Crystal	System	Method	Remark	Dissociation energy at 0 K [eV]
the gas-phase dissociation SiF(NMe2)3⁺ → SiF(NMe2)2 + NMe2⁺ (rearranged)	-	ωB97M-V//ωB97X-D3(BJ)	not checked against measurements	2.57
gas-phase dissociation CrO2(NEtMe)2⁻ → CrO2(NEtMe)⁻ + NEtMe	-	ωB97M-V//ωB97X-D3(BJ)	not checked against measurements; the double hybrid and the other functionals disagree	2.16
gas-phase dissociation Mg(OH)(hfac)⁻ → Mg(OH)⁻ + hfac	hfac: hexafluoroacetylacetonato	ωB97M-V//ωB97X-D3(BJ)	not checked against measurements	6.18
breakup of the free Y(NCO)3⁻ ion into separated Y(NCO)2 and NCO⁻ fragments	-	ωB97M-V//ωB97X-D3(BJ)	not checked against measurements	3.42
gas-phase dissociation Pt(vtms)(CO)2⁻ → Pt(vtms)(CO)⁻ + CO	vtms: vinyltrimethylsilane	ωB97M-V//ωB97X-D3(BJ)	not checked against measurements	0.88
gas-phase dissociation Sc(vinyl)3⁺ (rearranged) → Sc(vinyl)2 + C2H3⁺	-	ωB97M-V//ωB97X-D3(BJ)	not checked against measurements; unsure, as CCSD(T) disagrees	6.67
gas-phase dissociation Y(NH2)(NMe2)2⁻ → Y(NH2)(NMe2)⁻ + NMe2	-	ωB97M-V//ωB97X-D3(BJ)	not checked against measurements	3.10
gas-phase dissociation Ti(NMe2)3(OSiH3)⁺ → Ti(NMe2)2(OSiH3) + NMe2⁺ (rearranged)	-	ωB97M-V//ωB97X-D3(BJ)	not checked against measurements	1.89
the gas-phase dissociation AlMe2(iPr-amd)⁻ → AlMe2 + iPr-amd⁻	iPr-amd: N,N'-diisopropylacetamidinato	ωB97M-V//ωB97X-D3(BJ)	not checked against measurements; the ion is at best metastable; a dipole-bound anion wouldn't show in this basis	2.77
the gas-phase dissociation Ge(OH)(dmap)⁺ → Ge(OH) + dmap⁺ (rearranged)	dmap: 1-dimethylamino-2-propoxo	ωB97M-V//ωB97X-D3(BJ)	not checked against measurements	1.13
gas-phase dissociation Co(CO)2(NO)(py)⁻ (in loosely held pieces) → Co(CO)(NO)(py)⁻ + CO	py: pyridine	ωB97M-V//ωB97X-D3(BJ)	not checked against measurements; the double hybrid and the other functionals disagree; spin-contaminated	0.96
the gas-phase dissociation CrO2(OH)(OtBu)⁻ → CrO(OH)(OtBu) + O⁻	-	ωB97M-V//ωB97X-D3(BJ)	not checked against measurements; the double hybrid and the other functionals disagree	5.38
gas-phase dissociation VEt3(OH)⁻ → VEt3⁻ (rearranged) + OH	-	ωB97M-V//ωB97X-D3(BJ)	not checked against measurements	4.86
gas-phase dissociation NbF4(NEtMe)⁻ → NbF4 + NEtMe⁻	-	ωB97M-V//ωB97X-D3(BJ)	not checked against measurements	4.11
gas-phase dissociation YCl2(OSiMe3)⁺ → YCl(OSiMe3) + Cl⁺	-	ωB97M-V//ωB97X-D3(BJ)	not checked against measurements	9.17
gas-phase dissociation BPhCl2⁻ → BCl2⁻ + Ph	-	ωB97M-V//ωB97X-D3(BJ)	not checked against measurements	4.46
gas-phase dissociation Te(NH2)(NHtBu)⁺ → Te(NH2)⁺ + NHtBu	-	ωB97M-V//ωB97X-D3(BJ)	not checked against measurements; a ground state's spin is unsure; the ion is at best metastable	3.02